## CHC/Mo(321) adsorption system
rev-vdW-DF2 results
nearest-neighbour C_ads–Mo_surf distance: 2.13 Å
intra-adsorbate C–C bond length: 1.43 Å
C-H bond length of the adsorbed species: 1.10 Å